Simulation summary

We ran r2SCAN+rVV10 on As5 Co3 La3 Ni3 P1 in P1, #1 (middle impurity pair) (remark: doubtful: the reference from which the result counts may be unsound) and found that its pair interaction energy E<sub>int</sub> (negative values indicate attraction) is 0.166 eV.

We ran DFT-PBEsol on a Mn atom occupying an Al lattice site in gamma-titanium monoaluminide in P4/mmm, #123 (on 1 of 16 sublattice sites) and found that its substitutional energy is 0.63 eV.